## Sr2Ag3InGa4 (P-4m2)
r²SCAN results
stiffness coefficient c11: 96.4 GPa
stiffness coefficient c12: 28.0 GPa
stiffness coefficient c13: 50.9 GPa
stiffness coefficient c33: 89.7 GPa
stiffness coefficient c44: 28.8 GPa
stiffness coefficient c66: 21.1 GPa